{"formula": "ordered Mg0.4Cd0.2Zn0.4Se", "sg": "Imm2", "case": "(100) face, 8.2-Å-thick slab", "xc": "r2SCAN", "ionization potential (IP) [eV]": 6.2}
{"formula": "Cs2SnZn2Te4", "sg": "C2/m", "case": "(010) face, 9.0-Å-thick slab", "xc": "LDA", "ionization potential (IP) [eV]": 4.2}
{"formula": "ordered Mg0.25Zn0.75S0.75Se0.25", "sg": "P3m1", "case": "(11-20) face, 5.8-Å-thick slab", "xc": "r2SCAN", "ionization potential (IP) [eV]": 6.2}
{"formula": "Sn2Te5", "sg": "C2/m", "case": "(100) face, 11.7-Å-thick slab", "xc": "HSE06", "ionization potential (IP) [eV]": 5.0}